Simulation summary

Compound; Space group; Case; Method; Result
CsH2P; Amm2; -; r²SCAN+D3(BJ); highest Γ-point phonon frequency of the simulation cell 2320 1/cm
GaTi₄SiC₂; P6̄m2, no. 187; -; DFT (PBEsol); "density of states within about 0.2 eV of the Fermi energy 0.353 states/eV per atom; modulus of rigidity (Hill average) 123.5 GPa; Young's modulus (Voigt–Reuss–Hill average) 296.0 GPa; elastic stiffness constant C11 321.8 GPa; elastic stiffness constant C12 77.11 GPa; elastic stiffness constant C13 90.89 GPa"
Sn₂Co₂Ba; I4/mmm, no. 139; at the lattice parameters of BaIr₂Sn₂; r2SCAN meta-GGA; total magnetic moment per atom 0.6 Bohr magnetons per atom
ScInSe2O6F2; Pm; -; optB88-vdW; conduction-band effective mass 0.88 mₑ
ZrTiCN; R3m, no. 160; -; PBEsol+DMFT; calculated bandgap energy 0.0 eV
ZnRu₂Y₂; Immm, no. 71; -; PBEsol+DMFT; "largest lasting magnetic moment of any d shell in the paramagnetic regime 0.178 Bohr magnetons; largest instantaneous d-shell magnetic moment 1.479 Bohr magnetons; mass enhancement factor 1.201"
Al4PAsSb2; Pmm2; -; LAK; calculated bandgap energy 1.6 eV
GaPdRhCa₂; Imm2, no. 44; -; HISS; lowest zone-center optical phonon frequency (negative if imaginary) 104.0 1/cm